Simulation summary

HSE06 gives an extra oxygen atom in an interstitial position near the SiO2/SiC(11-20) boundary (4H polytype) (1.4 Å into the 4H-SiC from interface 1, bonded to 2 Si at charge +2, bonded to 3 Si at charge -2) (remark: one site in one model; the defect moves or rebonds away from this site) a spin-only total magnetic moment of the supercell, charge state -2 of 0.00 Bohr magnetons, a d_min of the O atom (bond to Si, q = -2) of 1.674 Å and an IAO charge on the oxygen atom (q = -2) of -0.88 e.